Calculated properties

monoclinic CaY2PdO6 in #14
functional: r2SCAN
formation energy per atom: -2.73 eV atom⁻¹

monoclinic PtSc4Se2S in #10
functional: r2SCAN
imaginary part of the interband dielectric function at 0.5 eV: 50
imaginary part of the interband dielectric function at 0.75 eV: 25
imaginary part of the interband dielectric function at 1 eV: 12
imaginary part of the interband dielectric function at 1.25 eV: 9.0
imaginary part of the interband dielectric function at 1.5 eV: 8.6
imaginary part of the interband dielectric function at 2 eV: 9.1